First-principles data

Crystal; Case; Theory; Remark; Result
gas-phase dissociative electron attachment e⁻ + AsCl2(NEt2) → AsCl(NEt2)⁻ + Cl; -; PBE0-D3(BJ)//ωB97X-D3(BJ); not checked against measurements; thermochemical threshold energy at 0 K 1.99 eV
tungsten occupying an interior nitrogen site in suspended monolayer WSi2N4; -; rev-vdW-DF2; -; most stable charge with Fermi level in mid gap 0.00 e
polar orthorhombic (Pca21) ZrO2 with Ta on 6.25% of the cation sites and N on 3.12% of the anion sites; stress-free, one quasi-random Zr30Ta2O62N2 cell; DFT (LDA); not checked against measurements; "lattice constant a 5.208 Å; lattice constant b 5.005 Å; lattice constant c 5.028 Å"
isolated Mn⁰–Os⁰ atom pair; lowest-energy state found, μ > 0 for Os(δ+) polarity; scalar-relativistic r2SCAN; -; "dipole moment (1.3 Å apart) -0.13 D; dipole moment (1.4 Å apart) -0.09 D; dipole moment (1.5 Å apart) -0.10 D; dipole moment (1.6 Å apart) -0.23 D; dipole moment (1.8 Å apart) -0.99 D; dipole moment (2 Å apart) -1.08 D"